Simulation summary

According to r2SCAN+rVV10 with HSE06 band edges, a film of PtSn2(110) (Fm-3m) on ZnS(110) (F-43m) (remark: this method failed a lab check: a barrier's change between two metals on one substrate) has an n-type Schottky barrier of 1.81 eV and a p-type Schottky barrier of 1.60 eV.
At the r2SCAN with HSE06 band edges level, the Ni2Ge/AlGaAs2(110) metal-semiconductor junction (remark: this method failed a lab check: a barrier's change between two contacts on one III–V crystal; this method failed a lab check: a barrier's change between two nitrides or other such compounds on Si or Ge) shows an n-type Schottky barrier of 0.78 eV and a p-type Schottky barrier of 0.96 eV.
At the r2SCAN with HSE06 band edges level, Lu3Si5 on InAlP2(001) (remark: this method failed a lab check: a barrier's change between two contacts on one III–V crystal; this method failed a lab check: a barrier's change between two nitrides or other such compounds on Si or Ge) shows an n-type Schottky barrier of 0.85 eV and a p-type Schottky barrier of 1.39 eV.
According to r2SCAN+rVV10 with HSE06 band edges, a film of Cu3Sn(021) (Pmmn) on Na3OCl(100) (Pm-3m) (remark: this method failed a lab check: a barrier's change between two metals on one substrate) has an n-type Schottky barrier of 0.42 eV and a p-type Schottky barrier of 3.25 eV.
According to r2SCAN with HSE06 band edges, the LaSe/InP(110) metal-semiconductor junction (remark: this method failed its lab check) has an n-type Schottky barrier of 0.29 eV and a p-type Schottky barrier of 1.04 eV.
At the r2SCAN with HSE06 band edges level, the HfH2/β-Ga2O3(001) metal-semiconductor junction (remark: this method failed its lab check) shows an n-type Schottky barrier of -0.02 eV and a p-type Schottky barrier of 4.20 eV.
According to r2SCAN with HSE06 band edges, Pd3P on GaN(0001) (remark: this method failed its lab check) has an n-type Schottky barrier of 1.15 eV and a p-type Schottky barrier of 2.01 eV.
According to r2SCAN+rVV10 with HSE06 band edges, Fm-3m ThN(110) on Ia-3 In2O3(110) (remark: this method failed a lab check: a barrier's change between two metals on one substrate) has an n-type Schottky barrier of -0.71 eV and a p-type Schottky barrier of 3.32 eV.
At the r2SCAN+rVV10 with HSE06 band edges level, I4/mmm Pt2Si(100) on P-62m SrAs(10-10) (remark: this method failed a lab check: a barrier's change between two metals on one substrate) shows an n-type Schottky barrier of 0.07 eV and a p-type Schottky barrier of 0.51 eV.
According to r2SCAN with HSE06 band edges, Hf on H-terminated diamond(110) (remark: this method failed its lab check) has an n-type Schottky barrier of 4.85 eV and a p-type Schottky barrier of 0.45 eV.
According to r2SCAN with HSE06 band edges, Y2In on Si(110) (remark: this method failed its lab check) has an n-type Schottky barrier of 0.37 eV and a p-type Schottky barrier of 0.75 eV.
According to DFT (r2SCAN), C49-TiSi2(131)/Si(111) interface with C substituted for Si (at a coverage of 1.3 × 10¹⁴ atoms cm⁻²) (remark: another sort of site lies lower; an idealized interface; this method failed its lab check) has an electron injection barrier at the contact of 0.65 eV and a φB,p of 0.13 eV.
At the r2SCAN+rVV10 with HSE06 band edges level, the anatase-type TiO2(001)–Ag(111) interface shows an n-type Schottky barrier of 0.14 eV. When Ag on TiO2 is measured, the Schottky barrier for electrons is 0.9 eV (approximate, after annealing in air at 250 C for 1 h, I-V).
According to r2SCAN with HSE06 band edges, Y3Si5 on Si(111), with segregated Al (remark: this method failed its lab check) has an n-type Schottky barrier of 0.75 eV and a p-type Schottky barrier of 0.37 eV.
According to r2SCAN with HSE06 band edges, the TaCr2/Si(111) metal-semiconductor junction (remark: this method failed its lab check) has an n-type Schottky barrier of 0.51 eV and a p-type Schottky barrier of 0.61 eV.
According to r2SCAN+rVV10 with HSE06 band edges, a film of Al(111) (Fm-3m) on AgAlTe2(110) (I-42d) (remark: this method failed a lab check: a barrier's change between two metals on one substrate) has an n-type Schottky barrier of 1.03 eV and a p-type Schottky barrier of 0.93 eV.